formula, space group, case, functional, remark, result
gas-phase reaction Si(OH)(OMe)3 → Si(OH)(OMe)2 + OMe, -, -, a collision-limit estimate on CCSD(T)//PBE0-D3(BJ), not checked against measurements, log10 of an upper bound on the high-pressure rate constant in s⁻¹ (200 °C) -38.4; log10 of an upper bound on the high-pressure rate constant in s⁻¹ (300 °C) -28.3; log10 of an upper bound on the high-pressure rate constant in s⁻¹ (400 °C) -21.2
"OH/H-terminated Si(100)-(2×1) (one of each per dimer, all OH on the same side of the dimer row)", -, "C atom (bonded to 3 H and Al; one of 2 alike) of intact adsorbed AlMe2(OiPr), surface coverage 0.85 nm⁻²", PBEsol ΔSCF on r²SCAN+rVV10 geometries, "its lab check passed, but had no case like this", "core-level C 1s binding energy (from the vacuum level of the adsorbate-free surface, calibrated to one measured line) 287.23 eV"
"Br loss from SiBr₃Cl* to give SiBr₂Cl* and Br* on Si-terminated C49-TiSi₂(021) (a axis shortest, b axis longest)", -, -, r²SCAN+rVV10//rev-vdW-DF2, not checked against measurements, reaction energy (each species adsorbed separately) -1.48 eV
alpha-quartz SiO2, P3221, "Cu on Si's site, charge -2, spin 1/2, about C2 symmetry, nucleus: O with 1 Si at 1.56 Å and 1 Cu at 1.92 Å, 1.92 Å from the atom with the most spin, mean of 2 alike", r²SCAN on HSE06 geometries, -, quadrupole coupling eQVzz/h of ¹⁷O -3.08 MHz; net spin on the atom (in its Voronoi cell) 0.049 electrons
AlN, -, "vacancy-Ge pair (V_Al–Ge_Al), charge -2, atom: N with 3 Al at 1.79 Å, 2.1 Å from the defect", r²SCAN ΔSCF, such values missed their lab check, core-level N 1s binding-energy shift (relative to the perfect crystal) -2.61 eV; initial-state part of the N 1s shift (relative to the perfect crystal) -2.53 eV; final-state (screening) part of the N 1s shift (relative to the perfect crystal) -0.08 eV
Cu(111)/HfSi₂(001) (fcc/C49) heterointerface, -, "stacking from bottom to top, 19:4 coincidence cell, strain ≤ 1.9%, close-packed rows rotated by 1° from one crystal to the next", RPBE, the same calculation in r2SCAN missed its lab check; an idealized interface, work of adhesion (between the lower Cu and the upper HfSi2) 1.78 J/m²
2-atom rhodium cluster supported on clean CoSi₂(111) with Si-Co-Si trilayer termination, -, "putative ground state, reactive adsorption included", r²SCAN+rVV10, "it reacts with the surface, and a lower structure may well be missing", shortest Rh-Rh distance within the cluster 2.73 Å; shortest distance to a surface Si atom 2.32 Å; net Bader charge on the cluster -1.42 e; net Hirshfeld spin moment on the cluster 0.0 μB; adhesion energy against the free cluster frozen in this shape (positive if bound) 9.95 eV
OH-terminated amorphous Ta₂O₅ (4.7 OH nm⁻²), -, "dicarbonyl(cyclopentadienyl)(ethyl)ruthenium adsorbed, in-plane cell area 1.27 nm²", transition-state theory on rev-vdW-DF2//r²SCAN+rVV10, not checked against measurements; one patch of a glass that a learned potential made; the slab has a lower form, Arrhenius activation energy of molecular desorption (250 °C) 0.88 eV; log10 of the rate constant of molecular desorption in s⁻¹ (150 °C) 7.8; log10 of the rate constant of molecular desorption in s⁻¹ (250 °C) 9.9; log10 of the rate constant of molecular desorption in s⁻¹ (350 °C) 11.2; log10 of the rate constant of molecular desorption in s⁻¹ (450 °C) 12.2
NH₃(ads) → NH₂(ads) + H(ads) on Mo(110) at a N(CH₃)₂ precoverage of 4.5 nm⁻², -, slab cell with a surface area of 1.12 nm², RPBE//rev-vdW-DF2, "the barrier may be too high, as the path starts above the reactants' lowest state; the layer rearranges into a higher form than its reference, and a lower one may exist; any barrier to entering the layer is left out", energy of the transition state relative to the gas-phase reactant 1.11 eV
a free-standing (100) film of 6 cation layers cut from polar orthorhombic (Pca21) HfO2, -, "polar axis c, at +1.5% biaxial strain, bare", one-shot HSE06 on r²SCAN+rVV10 orbitals and geometries, not checked against measurements; it may have no barrier to the lower form; only metastable; the k-mesh can miss a band edge, ionisation energy (mean of both faces) 8.27 eV; electron affinity (mean of both faces) 2.80 eV; theoretical band gap (counting any surface states) 5.47 eV
amorphous Ga-Zn oxide (Ga:Zn = 1:1), -, "interstitial H (charge 0; as H on metal; nearest metals Zn at 1.8 Å, Zn at 1.9 Å, Zn at 2.2 Å, Zn at 2.6 Å and Zn at 2.8 Å)", r²SCAN, not checked against measurements; a learned potential made the glass; the structure isn't a minimum in HSE06; this form is never the stable one in HSE06, "standard deviation of the whole ESR pattern from In, Ga and H hyperfine splittings 12.9 mT; standard deviation of the whole ESR pattern from In, Ga and H hyperfine splittings (without the nucleus that adds most) 0.9 mT; participation ratio of the spin (as a share of a cell of about 160 atoms) 0.056"
the aqueous cleavage of the Si-N bond of Si(OH)3-NH2 (a cluster model of silicon nitride) by H3PO4, -, "2 further explicit waters, etchant at 1 mol/L, associative path", ωB97M-V/C-PCM//B3LYP-D4, this method missed its lab check; the change with temperature is unreliable; ωB97M-V's Si-N barriers are far below those from measured etch rates, "log10 of the Eyring rate per bond in s⁻¹ (80 °C, 1 mol/L of etchant) 9.2; log10 of the Eyring rate per bond in s⁻¹ (160 °C, 1 mol/L of etchant) 10.0"
amorphous Si3N4 with 4.3 NH2 and 4.3 NH per nm², -, "reaction Mo(C6H6)2 → Mo(C6H6)* + C6H6 at a full inhibitor layer of acetic acid (bound by AcOH + NH2* → C2H3O2* + NH3; 4.3 per nm²), 1.16 nm² cell, gas at 10 Pa", transition-state theory on rev-vdW-DF2//r²SCAN+rVV10, "not checked against measurements; a structure isn't fully relaxed; from a constrained structure, not a true saddle; its edge-sharing tetrahedra may be unusually reactive; one patch of a glass that a learned potential made; the slab has a lower form; the true top may be higher; with estimated vibrations", "log10 of the net rate per site in s⁻¹, ignoring competing reactions (150 °C) -12.7; log10 of the net rate per site in s⁻¹, ignoring competing reactions (250 °C) -9.7; log10 of the net rate per site in s⁻¹, ignoring competing reactions (350 °C) -7.7"
"two H at a single O vacancy site in amorphous In Ga Zn oxide with In, Ga and Zn in the atomic ratio 1:3:2", -, mean of the values at the individual sites, HSE06 (relaxed in HSE06), a learned potential made the glass; not checked against measurements; the RPA puts such levels lower in energy, "transition level below conduction band (+2/0) -0.32 eV; transition level below conduction band (+2/0, after any downhill hop at each charge) -0.16 eV"
rutile TiO2 with 2 Al for Ti and 1 O vacancy in 16 formula units, -, "lowest arrangement found, (101) film strained 50% of the way to the lattice of IrO2, space group Cm", HSE06 on r²SCAN+rVV10 geometries, not checked against measurements; the rutile cell can't hold a distortion that may lower it; functionals give different space groups; for one orientation of the dopants, theoretical band gap 3.52 eV
perovskite compound LaAlO₃, -, "epitaxial (001) film, 0% in-plane biaxial strain, C2/c symmetry", r²SCAN+rVV10, not checked against measurements; its symmetry isn't settled, share of O in the valence band edge 0.96; share of La in the conduction band edge 0.87; share of O in the conduction band edge 0.12